First-principles data

| Crystal | System | Method | Cell volume divided by the number of cation sites [Å3] |
|---|---|---|---|
| antipolar o-ZrO2 (Pbca) with 12.5% Gd cation substitution compensated by 3.12% vacancies on the O sublattice | stress-free, one quasi-random Zr28Gd4O62 cell | r2SCAN+rVV10 | 34.66 |